tetragonal ZnFeInO4 [P4_122] was studied in r²SCAN+U, where its ρ equals 6.13 g/cc and its energy above the convex hull of competing phases equals 61 meV atom⁻¹. Within r²SCAN, tetragonal Co2Rh4Be3Al2 [I4mm] is found to have a ρ of 8.09 g/cc, an energy above the convex hull of competing phases of 37 meV atom⁻¹, a cohesive energy E_c of 5.21 eV atom⁻¹ and an electronic density of states at the Fermi level N(E_F) of 0.30 per eV per atom.